compound	symmetry	theory	remark	bulk elastic modulus [GPa]
In2GeF4	I4/mmm	r2SCAN+rVV10	-	40
Nb5 Pb1	Cmmm, no. 65	MACE-MPA-0 (machine-learned potential)	-	173
As2 Cd1 K2 Mg1	P$\bar{4}$m2, no. 115	PET-OMAD-S (machine-learned potential)	-	28
Al1 Cu1 Li1 Sc1	F$\bar{4}$3m, no. 216	HSE12s	-	79
S2 Sc1 Y1	P4/mmm, no. 123	PET-OMAD-S (machine-learned potential)	-	99
Cu1 Rh1 Sc1 Zr1	F$\bar{4}$3m, no. 216	PBEsol	-	140
Ag1 S1 Se1 Y1	P2$_1$, no. 4	PET-MAD-S 1.6 (machine-learned potential)	-	62
Cs1 Rb1 S2	Pmc2$_1$, no. 26	PET-OMAD-S+D3(BJ) (machine-learned potential)	-	22
Al4 Hf7 Zr1	Cm, no. 8	PBEsol	-	111
Br2 Cs1 K1	R$\bar{3}$m, no. 166	PBEsol	-	14
Li1 Pb1 Pd1 Y1	F$\bar{4}$3m, no. 216	SevenNet-0 (machine-learned potential)	-	75
Cu2 Ta1	I4/mmm, no. 139	SevenNet-0 (machine-learned potential)	doubtful: it relaxed to a cell whose proportions differ from the given one's by over 8%	128
Li2 S1 Sc2 Se4 Zn1	Cm, no. 8	PET-OMat-S+D3(BJ) (machine-learned potential)	-	41
Al1 O8 Sc1 Ta2	Cmmm, no. 65	MACE-MPA-0 (machine-learned potential)	-	190
B6 Mg1 Nb2	P6/mmm, no. 191	PBEsol	-	254
Cu1 In4 Pd1	I422, no. 97	PET-OMat-S (machine-learned potential)	-	66
Zr3Ir6Fe2Co	C2/m	PET-OMat-S (machine-learned potential)	-	215
Al3 Cu1 Lu2	Cm, no. 8	HSE06	-	83
C4 Sn2 Ti1 Zr1	P3m1, no. 156	PET-OMat-S (machine-learned potential)	-	131
BeZn3S2Se2	Amm2	PET-OMat-S (machine-learned potential)	-	66
Rh2Fe3	I4/mmm	PBEsol	-	205
HfSiC2	Pmn21	PET-OMAD-S (machine-learned potential)	-	210
BaSrIn2O6	Fm-3m	SOGGA	-	114
Sc4Au6CuPd	I4mm	SevenNet-0 (machine-learned potential)	-	116